Calculated properties

Ga2Ge2Te7 (C2/m)
functional: r²SCAN
remark: doubtful: it includes the strain energy of another functional's geometry
ΔE_f: 0.05 eV atom⁻¹

SnIn2GeS4 (P2/m)
functional: r²SCAN
N(E) within ~0.2 eV of E_F: 0.388 states/eV per atom

lanthanum bismuth selenide La3BiSe2 (P-3m1)
functional: PET-OMat-S (machine-learned potential)
bulk modulus K: 59 GPa

Y2OsNiGe4 (Amm2)
functional: r²SCAN
N(E) within ~0.2 eV of E_F: 0.509 states/eV per atom
Hill shear modulus: 24.95 GPa
polycrystalline Young's modulus (Hill): 69.65 GPa
Poisson's ratio (Voigt–Reuss–Hill average): 0.396
polycrystalline longitudinal elastic wave velocity v_l: 4.250 km/s
aggregate shear-wave velocity V_S: 1.765 km/s

BiYSr2O2Te3 (Cm)
functional: HSE
volume per atom: 28.0 Å³ per atom

Fe-Ni-Cu compound Fe2Ni3Cu (P4/mmm), +1.5% biaxial strain in the (110) plane, other dimensions held
functional: GGA-PBEsol
N(E) within ~0.2 eV of E_F: 0.756 states/eV per atom
spin polarisation near the Fermi level: -44.87 %
largest atomic spin magnetic moment: 2.573 Bohr magnetons
E(ε) − E(0): 6.243 meV per atom
mean in-plane stress (negative in compression): 6.078 GPa

LaAl2Si2 (P-3m1)
functional: r²SCAN
volume per atom: 21.7 Å³ per atom

Mn-Cu-Fe-Al compound MnCu3Fe6Al6 (C2), +0.5% biaxial strain in the (010) plane
functional: PET-OMat-S (machine-learned potential)
volume per atom: 12.2 Å³ per atom